compound & space group & functional & remark & result \\
\hline
Rb$_2$NiFeO$_4$ & Pc, #7 & r2SCAN+U & - & largest atomic moment 3.62 μB; magnetisation 0.17 T; lead of parallel spins over the best other order -340 meV per magnetic atom \\
CrF3 & Imma & a study of an altermagnet's splitting in HSE06 (with r2SCAN+U's k-mesh correction) & from a coarse k-mesh & mean altermagnetic splitting in HSE06 0.014 eV \\
BaSrHf2O6 & I-42m & DFT-HSE06 & - & net moment 0.0 μB per atom \\
BaYAgTe$_3$ & Cmcm, #63 & HSEsol & - & net moment 0.0 μB per atom \\